r²SCAN molecular dynamics run on silica, Si recoil, α-quartz phase, one run, 35.7 eV primary knock-on atom with 4 bonds to O, 180 atoms, T = 0 K, initial velocity along [0.27 -1 0.73 -0.64] at 49° to one of its bond vectors, aimed 1.2 Å off the O atom 3.3 Å ahead finished: number of vacant O sites left = 0.00, number of vacant Si sites left = 0.00, number of atoms left out of place (interstitial, shifted or on another element's site) = 3, number of atoms that took a like atom's site = 0.00, final distance of the struck atom from its site = 1.4 Å